Computed values

antiperovskite Mn4N (space group Pm-3m), +0.5% uniaxial strain along [001]; r2SCAN; net spin moment: 2.81 μ_B/atom [measured: unstrained Mn4N (Pm-3m): saturation moment per atom = 0.192 μB (0 K)]